First-principles data

At the revTPSS level, Pb₅S₂I₆ (C2/m) shows a formation energy from the elements of -0.60 eV per atom.
According to vdW-DF-cx, Rh₃Hf (Pm-3m) has a formation energy from the elements of -0.75 eV per atom.